Simulation summary

Sr3GeO5 [P-43m] was studied in Hartree-Fock, where its theoretical largest energy gap near the Fermi level equals 11.41 eV and its theoretical E_gap (HOMO-LUMO) equals 11.41 eV.